First-principles data

formula & symmetry & system & theory & remark & surface energy [J/m²] \\
\hline
Ag1 Sb1 Se1 & P$\bar{1}$, #2 & (1$\bar{1}$1) surface plane & r²SCAN+rVV10 & - & 0.37 \\
Mn3 Ti2 Zr1 & R3m, #160 & (21$\bar{3}$1) surface plane & r2SCAN & - & 1.98 \\
BNO4 & P21 & (101) surface & r²SCAN+rVV10 & perhaps lowered by a distortion & 0.12 \\
K2Na2Ba3SrIr12Ge12 & P4mm & (001) surface & r2SCAN & - & 0.15 \\
NaAgSn$_2$F$_{10}$·2H$_2$O & C2/m, #12 & (211) surface plane & r2SCAN & - & 0.21 \\
Ga1 N3 Ti4 & P6$_3$/mmc, #194 & (20$\bar{2}$1) surface plane & r2SCAN & - & 2.28 \\
MgAu & I41/amd & (118) surface & r2SCAN & - & 0.86 \\
Bi1 Pa2 S6 & P$\bar{1}$, #2 & (010) surface plane & r²SCAN+rVV10 & - & 0.59 \\
TiTa2W2B4C3 & P-6m2 & (20-23) surface & r2SCAN & - & 3.58 \\
Cs1 F13 Zr3 & P6$_3$mc, #186 & (0001) surface plane & r2SCAN & - & 0.14 \\
Be2C & P63mc & (10-10) surface & r2SCAN & - & 1.73 \\
Co2 Ge2 Mo1 Ti1 & P$\bar{4}$2c, #112 & (111) surface plane, no spin & r²SCAN+rVV10 & may be polar & 2.83 \\
Fe4 Ga1 Pt3 & I4/mmm, #139 & (301) surface plane & r2SCAN & - & 2.05 \\
TiNb4S8 & R3m & (0001) surface & r2SCAN & - & 0.76 \\
calcium fluorotitanate & Fm$\bar{3}$m, #225 & (100) surface plane & r2SCAN & - & 0.33 \\
vanadium(III) nitride & P6$_3$/mmc, #194 & (10$\bar{1}$1) surface plane & r2SCAN & - & 2.43 \\
C1 Fe1 Ta1 & P4/mmm, #123 & (001) surface plane & r2SCAN & - & 2.28 \\
CaNbO3 & Pnma & (010) surface & r2SCAN & - & 1.43 \\
Co3 Ga2 Mn3 & Pmmm, #47 & (010) surface plane & r2SCAN & - & 1.95 \\
P2 Pd15 & R$\bar{3}$, #148 & (11$\bar{2}$3) surface plane & r2SCAN & - & 1.53 \\
La5 Ru1 Tl2 & Pbam, #55 & (110) surface plane & r2SCAN & - & 0.84 \\
Ba4 F1 Mn2 O10 Sb1 Sc1 & I4$_1$md, #109 & (100) surface plane & r2SCAN & - & 1.19 \\
Mn6 Ta1 Ti1 & Fm$\bar{3}$m, #225 & (211) surface plane & r2SCAN & - & 1.98 \\
Ba1 Cs2 Se5 Ti1 & P2$_1$2$_1$2$_1$, #19 & (101) surface plane & r²SCAN+rVV10 & - & 0.31 \\
C1 Si7 & P$\bar{4}$3m, #215 & (310) surface plane & r2SCAN & - & 1.27 \\
Au1 Cs3 Pb2 Sn2 & Pmmn, #59 & (100) surface plane & r²SCAN+rVV10 & - & 0.27 \\
MgZr3O4N2 & P1 & (121) surface & r2SCAN & - & 1.47 \\
ordered RuSe$_{0.5}$S$_{1.5}$ & R$\bar{3}$, #148 & (10$\bar{1}$1) surface plane & r²SCAN+rVV10 & - & 1.41 \\
In1 Pt1 Y1 & Pnma, #62 & (210) surface plane & r2SCAN & - & 1.02 \\
KAl3Si & I4mm & (100) surface & r2SCAN & - & 0.63 \\
Cs4 F10 Mg3 & Cmce, #64 & (010) surface plane & r2SCAN & - & 0.40 \\
ZnMnGeO4 & Pnma & (121) surface & r²SCAN+U & - & 1.10 \\